1. third transition state of the Ti-O cleavage reaction in the aqueous etching of TiO2 by HF (modeled with the Ti(OH)3-OTi(OH)3 cluster), 3 further explicit waters, etchant at 1 mol/L, a path on which the metal first binds the new group; at this point: Ti-O breaks: B3LYP-D4/C-PCM length of the Ti–O bond to the leaving group 2.756 angstrom, imag. freq. (abs. value) 82 cm-1